Simulation summary

Q: What does MACE-MPA-0 (machine-learned potential) give for γ′-Co3Al?
A: The E_f is -0.18 eV per atom.

Q: What does r2SCAN meta-GGA give for a WSiC2(010) slab (Pmn21) (13.3 Å thick)?
A: The WF is 4.69 eV.

Task: estimate the DFT (PBEsol) result for the Zn_Mg defect in CaMgSi2O6 diopside (1-in-4 replacement).
Answer: lattice parameter a 9.793 Å, b-axis length 8.906 Å, c lattice constant 5.265 Å, average distance from the dopant site to its 6 nearest neighbors 2.100 Å and change in cell volume per atom 0.247 %

Task: estimate the DFT (PBE) result for Mo5As4 (I4/m).
Answer: electronic density of states near the Fermi level (within about 0.2 eV) 0.471 states/eV per atom

Task: estimate the DFT-LDA result for ordered Hf0.5Zr0.5N (P4/mmm) (remark: doubtful: it includes the strain energy of another functional's geometry).
Answer: E_f -2.15 eV per atom

Task: estimate the DFT (PBEsol) result for a FeMoSi2(001) slab (P21) (4.7 Å thick).
Answer: mean nearest-neighbor separation 2.395 Å, slab thickness d between the centres of the outermost atoms 3.275 Å and smallest interatomic separation 2.355 Å

Q: What does DFT (PBEsol) give for a ferroelectric LiNbO3(11-20) slab (7.7 Å thick)?
A: The electron affinity χ is 4.53 eV.
Experimentally, LiNbO3 (R3c) has an electron affinity of 1.5 eV.

Q: What does HSE06@PBE give for a sheet of ordered SnPtS3.5Se0.5 (Cm) (2 layers thick)?
A: The computed energy band gap is 2.07 eV.

Q: What does MS2 give for Sr2Hf2Pb2Bi (Cc) (remark: doubtful: it includes the strain energy of another functional's geometry)?
A: The E_f is -0.26 eV per atom.

Task: estimate the r2SCAN meta-GGA result for ordered SnTe0.5Se0.5 (P4/mmm).
Answer: cell volume per atom 29.8 A^3/atom

Q: What does HSEsol give for a Cd3Se2Te(11-20) slab (P3m1) (8.8 Å thick)?
A: The electron affinity χ is 4.01 eV.

Task: estimate the r²SCAN+D3(BJ) result for Sr2N (R-3m).
Answer: E_f -0.73 eV per atom

Q: What does DFT (PBEsol) give for SrPtSi (P213)?
A: The cell volume per atom is 22.7 A^3/atom.

Q: What does DFT (PBEsol) give for a zinc-blende InBi(110) slab (7.1 Å thick) (remark: doubtful)?
A: The electronic density of states near the Fermi level (within about 0.2 eV) is 0.127 states/eV per atom.

Q: What does r²SCAN+rVV10 give for PdCuSi3Ge (R3m)?
A: The cell volume per atom is 15.8 A^3/atom.

Task: estimate the DFT (PBE) result for a sheet of TaMoSe4.
Answer: lattice parameter a 3.405 Å, b-axis length 5.909 Å, mean nearest-neighbor separation 2.568 Å, thickness t measured between outermost atomic centres 3.351 Å and average distance between Ta and its 6 nearest neighbours 2.591 Å